Calculated properties

AlGaAsP (Pmm2, no. 25), 2/2 superlattice by PBE → directionally averaged hole effective mass (harmonic mean) 0.211 m_0
HfSSe, freestanding sheet, two monolayers in the same orientation, sulfur above selenium by LDA → interlayer binding energy Eb of the two sheets 0.100 J/m2
ZnCdSeTe (P3m1, no. 156), 4/4 superlattice by PET-OMat-S (machine-learned potential) → ΔHf -0.53 eV/atom
Pt3PdSi4 (Pm, no. 6) by AM05 → D(E) averaged from about 0.4 eV below to about 0.4 eV above EF 0.243 states/eV per atom